DFT results

Nb2CoCa2O8 (space group C2/c); r2SCAN+U shifted to the HSE06 gap; direct optical absorption onset E_onset at 1 μm⁻¹ 4.17 eV; theoretical optical absorption onset relative to Eg 0.22 eV; direct optical absorption onset E_onset at 10 μm⁻¹ 4.59 eV; α_direct at λ = 589 nm 0.00 per μm; ideal solar cell efficiency for a 0.5 μm thick absorber with direct absorption only 0.0 %
C16H20MnN6O8 (space group P-1); r2SCAN+rVV10; dE_g/dP -96.6 meV/GPa; theoretical volume deformation potential of the band gap aV 2.12 eV; theoretical direct-gap volume deformation potential aV 2.13 eV; fractional change in magnetic moment per fractional change in volume 0.00; bulk modulus B 22.0 GPa
AlEr2Si2 (space group Immm); r2SCAN; imaginary part of the interband dielectric function at 3 eV 16; imaginary part of the interband dielectric function at 5 eV 9.8
FeSb3P6O24 (space group R3); r2SCAN+U; size of the spin moment per iron atom with spin-orbit interaction included 4.10 Bohr magnetons; spin contribution to the total magnetic moment with SOC 5.00 μB per formula unit
C4H6Cl2N2OV (space group P-1); HSE06; theoretical minimum direct band gap 4.12 eV
AlLa2N3 (space group C2/c); r2SCAN; ΔE(VB1–VB2) 0.01 eV
GaVHf (space group Imma); r2SCAN; Hf 5d contribution to N(EF) in states per eV per Hf atom 0.82; V 3d contribution to N(EF) in states per eV per V atom 0.59; Ga 4s contribution to N(EF) in states per eV per Ga atom 0.013; Ga 4p contribution to N(EF) in states per eV per Ga atom 0.11
Cu5PtLa2 (space group Cmcm); r2SCAN; spectral width of the indefinite-permittivity range 0.00 eV; average imaginary part of the interband relative permittivity (800–2500 nm) 44
La6P2Te3S (space group C2/m); r2SCAN+rVV10; La 5d contribution to N(EF) in states per eV per La atom 0.61; La 4f contribution to N(EF) in states per eV per La atom 0.10; P 3p contribution to N(EF) in states per eV per P atom 0.056; Te 5s contribution to N(EF) in states per eV per Te atom 0.002; Te 5p contribution to N(EF) in states per eV per Te atom 0.068; S 3p contribution to N(EF) in states per eV per S atom 0.035
FeRuSb4 (space group P2/m); r2SCAN; elastic constant C46 -1.7 GPa
GaSc6S5 (space group C2/m); r2SCAN; volume-normalised absorption cross-section of a small spherical particle in water over 400–700 nm 29 μm²/μm³; volume-normalised absorption cross-section of a small spherical particle in water over 700–1350 nm 12 μm²/μm³
AuLi3O3 (space group P4_2/mnm); HSE06; theoretical energy gap 3.60 eV
MnH2P2O7 (space group C2/c); r2SCAN+U; mean net atomic charge of Mn from Bader analysis 1.65 e; mean net atomic charge of H from Bader analysis 0.67 e; mean net atomic charge of P from Bader analysis 3.88 e; mean net atomic charge of O from Bader analysis -1.54 e
Zn2TlLiO4 (space group I-42m); r2SCAN; nearest-neighbour bond length d(Li–O) 1.98 Å; nearest-neighbour bond length d(Zn–O) 1.98 Å; nearest-neighbour bond length d(Tl–O) 2.16 Å
FeAg2I4 (space group I-42m); r2SCAN+U+rVV10; unsigned quadrupole coupling constant (QCC) of I 291 MHz; highest-frequency I NQR line 80.6 MHz
Cs2Li2NiF6 (space group C2/m); r2SCAN+U; μ_Ni 1.76 Bohr magnetons
Al2Ga6Zn (space group P-6m2); r2SCAN; R at λ = 450 nm 95 %; R at λ = 550 nm 94 %; R at λ = 633 nm 95 %; R at λ = 650 nm 95 %
GaCo5Zr2B2 (space group P4/mbm); r2SCAN; V/N 11.5 Å^3/atom
GaZnLi3 (space group P2_1/m); r2SCAN; volume-normalised absorption cross-section of a small spherical particle in water over 400–700 nm 21 μm²/μm³; volume-normalised absorption cross-section of a small spherical particle in water over 700–1350 nm 7.2 μm²/μm³
CrO2 (space group Pnma); r2SCAN; Curie temp. 797 K; mean-field critical temperature 1100 K; paramagnetic Curie–Weiss temperature 1100 K; magnon bandwidth 435 meV; vs lab value: CrO2 (rutile, P42/mnm): Curie temperature = 386 K
Ba6N3HBr2 (space group P-3m1); r2SCAN+rVV10; electron effective mass 0.69 m_0
Ru3La4 (space group C2/m); r2SCAN; La 5d contribution to N(EF) in states per eV per La atom 0.37; La 4f contribution to N(EF) in states per eV per La atom 0.050; Ru 4d contribution to N(EF) in states per eV per Ru atom 0.46
PdCuO2 (space group Pmna); r2SCAN+U; unsigned quadrupole coupling constant (QCC) of O 1.80 MHz; highest-frequency O NQR line 0.518 MHz
MgAu4Al (space group C2/m); r2SCAN; unscreened Drude plasma frequency ħω_p 7.27 eV; unscreened plasma energy (minimum over polarisation directions) 6.87 eV; plasmonic quality factor −ε1/ε2 at 633 nm 1.4; solar-weighted absorptance of an optically thick sample 25 %; light transmittance τv of a 10 nm layer 35 %; spectral width of the indefinite-permittivity range 0.00 eV
Sn2Ni9W (space group P4/mmm); r2SCAN; ⟨V_Bader⟩(W) 13.5 Å3; ⟨V_Bader⟩(Ni) 11.5 Å3; ⟨V_Bader⟩(Sn) 15.0 Å3
VTi2S4 (space group C2/m); HSE06; theoretical minimum direct band gap 0.87 eV
Ti5Ir6Cu (space group Immm); r2SCAN; ⟨V_Bader⟩(Ti) 8.7 Å3; ⟨V_Bader⟩(Ir) 20.0 Å3; ⟨V_Bader⟩(Cu) 11.5 Å3
LiTl2ScF6 (space group Fm-3m); r2SCAN; mean net atomic charge of Li from Bader analysis 0.93 e; mean net atomic charge of Tl from Bader analysis 0.88 e; mean net atomic charge of Sc from Bader analysis 2.23 e; mean net atomic charge of F from Bader analysis -0.82 e
Ag3AlSn (space group P21/m); r2SCAN; nearest-neighbour bond length d(Ag–Al) 2.71 Å; nearest-neighbour bond length d(Ag–Sn) 2.84 Å
Rh3CaP2 (space group C2/m); r2SCAN; Rh 4d orbital occupancy per atom 8.4; occupied Rh 4d band centre relative to EF -2.97 eV; P 3p orbital occupancy per atom 3.6; occupied P 3p band centre relative to EF -4.73 eV
Cu2ZrCa (space group P4/mmm); r2SCAN; Drude plasma energy ħΩ_p 3.83 eV; rms band velocity at the Fermi level 4.07 ×10⁵ m/s; resistivity–mean free path product (ρλ) 14.7 ×10⁻¹⁶ Ω m²; minimum unscreened plasma frequency 2.15 eV; maximum plasma frequency 4.44 eV; figure of merit ρλ along the optimal transport axis 11.2 ×10⁻¹⁶ Ω m²
BaHfH6 (space group P2/c); r2SCAN; Eg (r2SCAN, no SOC) 3.02 eV